DFT results

[HSE06] MgO [Fm-3m], Sc on Mg's site next to a vacancy of Mg, charge +1, spin 1, about C2v symmetry (remark: HSE06, which gave the structure, may spread the hole too far): sum of Mg atomic spin populations = -0.04 electrons, sum of O atomic spin populations = 2.04 electrons, sum of Sc atomic spin populations = 0.00 electrons